Simulation summary

At the r2SCAN meta-GGA level, Ba₂La(CO₃)₃F(001) in P2₁/m (outermost layer BaF, subsurface 2 O) shows a Ba surface-atom displacement along the outward normal, referenced to the slab center of -0.26 Å and a F surface-atom displacement along the outward normal, referenced to the slab center of -0.11 Å.
At the r2SCAN meta-GGA level, a (110)-oriented surface of Bi₂O₂(SeO₄) in Ccce (outermost layer O, subsurface Bi) shows an O surface-atom displacement along the outward normal, referenced to the slab center of -0.06 Å.
At the r2SCAN meta-GGA level, MoMnAs₂(010) in Pmn2₁ (outermost layer As, subsurface MoMn) shows an As surface-atom displacement along the outward normal, referenced to the slab center of -0.03 Å.
According to r2SCAN meta-GGA, a (110)-oriented surface of Sr(NO₃)₂ (strontium nitrate) in Pa3̄ (outermost layer half a plane of O, subsurface NO₂) has an O surface-atom displacement along the outward normal, referenced to the slab center of 0.49 Å.
At the r2SCAN meta-GGA level, beta-TiFeH(101) in Pmma (outermost layer half a plane of Ti₂H, subsurface Fe) shows a Ti surface-atom displacement along the outward normal, referenced to the slab center of -0.24 Å and a H surface-atom displacement along the outward normal, referenced to the slab center of 0.08 Å.
At the r2SCAN meta-GGA level, ScFe₆Ge₄(0001) in R3̄m (outermost layer Ge, subsurface 3 Fe) shows a Ge surface-atom displacement along the outward normal, referenced to the slab center of 0.18 Å.
According to r2SCAN meta-GGA, a (112)-oriented surface of CaWO₄ (calcium tungstate) in I4₁/a (outermost layer O, subsurface O) has an O surface-atom displacement along the outward normal, referenced to the slab center of -0.04 Å.
At the r2SCAN meta-GGA level, Tb₂BiO₂(103) in I4/mmm (outermost layer O, subsurface Tb₂Bi) shows an O surface-atom displacement along the outward normal, referenced to the slab center of 0.02 Å.
At the r2SCAN+rVV10 level, ScPSe₂S₂(010) in P1̄ (outermost layer Se, subsurface S) shows a Se surface-atom displacement along the outward normal, referenced to the slab center of 0.06 Å.
According to r2SCAN+U, delafossite cuprous ferrite(011̄5) (outermost layer half a plane of Cu, subsurface O) has a Cu surface-atom displacement along the outward normal, referenced to the slab center of -0.71 Å.
At the r2SCAN+U level, a (001)-oriented surface of PbCrO(BO₃) in Pnma (outermost layer Pb, subsurface B, 2 O and O) shows a Pb surface-atom displacement along the outward normal, referenced to the slab center of -0.15 Å.
According to r2SCAN meta-GGA, LuNi₂Si₂(101) in I4/mmm (outermost layer half a plane of Lu, subsurface Ni) has a Lu surface-atom displacement along the outward normal, referenced to the slab center of -0.30 Å.